an α-In2Se3-type Al2S2Se monolayer ordered S-Al-Se-Al-S upward (in a form that is polar, but stacked as AbBaC, on the polar form's lattice) was studied in r2SCAN+rVV10 (remark: not checked against measurements), where its ΔE_tot w.r.t. the polar polymorph equals -9.93 meV per 5-atom cell.
Within DFT (PBEsol), an α-In2Se3-type monolayer of Al2SSe2 (S-Al-Se-Al-Se from the bottom) (AbCaB form (two octahedral metals, centred middle anion), relaxed in-plane lattice, vs. polar form with the bottom metal fourfold) (remark: not checked against measurements) is found to have a ΔE_tot w.r.t. the polar polymorph of 6.36 meV per 5-atom cell.